First-principles data

compound  symmetry  functional  result
LaAu2Ga2  P4/nmm  r2SCAN meta-GGA  n(La 5d) per atom summed over filled states 2.1; lanthanum 5d band centre (filled states only, Fermi level at zero) -2.44 eV; n(La 4f) per atom summed over filled states 0.2; lanthanum 4f band centre (filled states only, Fermi level at zero) -1.93 eV; n(Au 5d) per atom summed over filled states 9.5; gold 5d band centre (filled states only, Fermi level at zero) -5.15 eV
MoGaGe  P3_212  r2SCAN meta-GGA  400–700 nm absorption cross section per volume of a sphere in water in the small-particle limit 7.7 μm²/μm³; 700–1350 nm absorption cross section per volume of a sphere in water in the small-particle limit 3.2 μm²/μm³
Pt5AgSi  P4/mmm  r2SCAN meta-GGA  V/N 15.6 Å3/atom
CoFe3Sb2(PO4)6  R3  r2SCAN+U  P–O nearest-neighbor distance 1.51 Å; Co–O nearest-neighbor distance 1.86 Å; Fe–O nearest-neighbor distance 1.88 Å; Sb–O nearest-neighbor distance 2.04 Å
HfZrTiPd4As4  Pm  r2SCAN meta-GGA  n(Hf 5d) per atom summed over filled states 2.9; hafnium 5d band centre (filled states only, Fermi level at zero) -3.15 eV; n(Zr 4d) per atom summed over filled states 3.1; zirconium 4d band centre (filled states only, Fermi level at zero) -2.96 eV; n(Ti 3d) per atom summed over filled states 2.9; titanium 3d band centre (filled states only, Fermi level at zero) -2.20 eV
Cu2NiGeO4  P2/m  r2SCAN+U  V/N 10.8 Å3/atom
Na2LiCuF6  P2_1/c  r2SCAN meta-GGA  Li quadrupolar coupling magnitude 0.019 MHz; highest ν_NQR(Li) 0.010 MHz; electric field gradient V_zz at Cu -0.182 ×10²¹ V/m²; (V_xx − V_yy)/V_zz at the Cu site 0.47; Cu quadrupolar coupling magnitude 0.970 MHz; highest ν_NQR(Cu) 0.503 MHz
Ag2CuO2  Immm  r2SCAN+U  ρλ along the worst axis 209 ×10⁻¹⁶ Ω m²